{"compound": "HfNa2Cl2Br4", "space_group": "C2/m", "method": "GGA-PBEsol", "remark": "doubtful", "hole eff. mass (directional harmonic avg.) [m_0]": 2.790}
{"compound": "Mg2Cd2HgTe5", "space_group": "Imm2", "method": "OFR2", "hole eff. mass (directional harmonic avg.) [m_0]": 0.281}
{"compound": "TlRbGeCl5Br", "space_group": "Imm2", "method": "GGA-PBEsol", "remark": "doubtful", "hole eff. mass (directional harmonic avg.) [m_0]": 1.210}
{"compound": "Zr2HfO6", "space_group": "P-31m", "method": "mBJ", "hole eff. mass (directional harmonic avg.) [m_0]": 1.408}
{"compound": "Fr2LuAgBr6", "space_group": "Fm-3m", "method": "rVV10", "hole eff. mass (directional harmonic avg.) [m_0]": 0.657}
{"compound": "TlRbO2", "space_group": "R-3m", "method": "optB88-vdW", "remark": "doubtful", "hole eff. mass (directional harmonic avg.) [m_0]": 1.392}
{"compound": "In2PbI6", "space_group": "R3", "method": "GGA-PBEsol", "remark": "doubtful", "hole eff. mass (directional harmonic avg.) [m_0]": 2.161}
{"compound": "Sr2Li2BrCl5", "space_group": "P1", "method": "r2SCAN+rVV10", "remark": "doubtful", "hole eff. mass (directional harmonic avg.) [m_0]": 1.484}
{"compound": "MgSiO3", "space_group": "P21/m", "method": "LDA", "remark": "doubtful", "hole eff. mass (directional harmonic avg.) [m_0]": 5.177}
{"compound": "Ga4CdP4Se", "space_group": "R3m", "method": "GGA-PBEsol", "hole eff. mass (directional harmonic avg.) [m_0]": 0.220, "polycrystalline shear modulus in the Voigt-Reuss-Hill approximation [GPa]": 41.33, "polycrystalline Young's modulus (Hill) [GPa]": 105.1, "stiffness matrix element C11 [GPa]": 138.3, "stiffness matrix element C12 [GPa]": 45.47}
{"compound": "TaNaF6", "space_group": "P42/mcm", "method": "r²SCAN", "hole eff. mass (directional harmonic avg.) [m_0]": 4.545}
{"compound": "ZrTiSnS6", "space_group": "Cm", "method": "r2SCAN+D3(BJ)", "hole eff. mass (directional harmonic avg.) [m_0]": 0.930}